Calculated properties

[DFT (LDA)] LiZrNiIn intermetallic (#129): theoretical band gap = 0.00 eV
[HLE17] PuPt intermetallic (#221): theoretical band gap = 0.00 eV
[DFT-HSE06] Nb3Cr2Mo4 intermetallic (#164), keeping the Nb3W2Mo4 lattice: theoretical band gap = 0.00 eV
[DFT-PBEsol] magnesium silver aluminum selenide MgAgAlSe3 (#9) (remark: doubtful: it relaxed to a cell whose proportions differ from the given one's by over 8%): theoretical band gap = 1.19 eV
[evGW0@r2SCAN] Se (#58): theoretical band gap = 2.19 eV [observed: Se (hexagonal, P3121): band gap = 1.74 eV (300 K, direct)]
[DFT-HSE06] Zn8AlGa intermetallic (#12), -1.5% biaxial (001) strain at constant perpendicular cell length (remark: doubtful: it relaxed to a cell whose proportions differ from the given one's by over 8%): theoretical band gap = 0.00 eV
[DFT-PBEsol] barium strontium ruthenium oxide Ba2SrRuO6 (#148): theoretical band gap = 0.00 eV
[HSE06@PBE] GaAl5P4As2 (#8), biaxial ε∥ = +1%, (001) plane: theoretical band gap = 2.25 eV
[TASK] barium yttrium aluminum oxide BaYAlO4 (#74): theoretical band gap = 4.28 eV
[PBEsol+DMFT] cobalt boride Co2B3 (#194), keeping the Ru2B3 lattice: theoretical band gap = 0.00 eV
[HSE06+D3(BJ)] W2VSe4Te2 (#156), -3% biaxial (0001) strain at constant perpendicular cell length: theoretical band gap = 0.00 eV
[DFT-r2SCAN] Rh2CoSe6 (C2/m): theoretical band gap = 0.00 eV
[GLLB-SC] W2Mo2SeTe7 (#156), +1% strain applied along the [1-100] axis: theoretical band gap = 0.53 eV
[DFT-PBEsol] Cu3AsS4 (#38) (remark: doubtful: it relaxed to a cell whose proportions differ from the given one's by over 8%): theoretical band gap = 0.00 eV [observed: Cu3AsS4 (enargite, Pmn21): band gap = 1.3 eV]
[vdW-DF2] Ba2YInAg2S2Se4 (#12), uniaxial ε_[100] = +1.5%, ε⊥ = 0: theoretical band gap = 0.50 eV
[r2SCAN+D3(BJ)] Mg2Ga2S5 (P-3m1), +2% biaxial strain in the (0001) plane, other dimensions held: theoretical band gap = 1.64 eV
[DFT-r2SCAN] Zr2Ir3CuSi4 (P-4m2), +1% biaxial strain in the (001) plane: theoretical band gap = 0.00 eV
[DFT-HSE06] BaLaCuS2Se (Cmcm), +3% biaxial strain in the (100) plane: theoretical band gap = 2.01 eV
[DFT-PBEsol] yttrium titanium nitride YTi2N3 (#139), biaxial ε∥ = -1%, (001) plane: theoretical band gap = 0.00 eV
[rev-vdW-DF2] MoOBrCl3 (#1): theoretical band gap = 0.90 eV
[HSE06@PBE] indium aluminum phosphide In2AlP3 (#44): theoretical band gap = 2.08 eV
[GLLB-SC] HfO2 (Pbcn), +1.5% uniaxial strain along [001]: theoretical band gap = 7.81 eV [observed: unstrained HfO2 (phase not stated): band gap = 5.9 eV]
[DFT-HSE06] Pb3SnSe2Te2 (#160): theoretical band gap = 0.75 eV
[LDA (VWN)] Hf5AlRh4 intermetallic (#123): theoretical band gap = 0.00 eV